Simulation summary

formula & space group & case & theory & isomer shift against NpAl2 (Np) [mm/s] \\
\hline
Ba$_{2}$PbNpO$_{6}$ & C2/m, no. 12 & neptunium-237 Mössbauer spectra & DFT-r2SCAN & -60 \\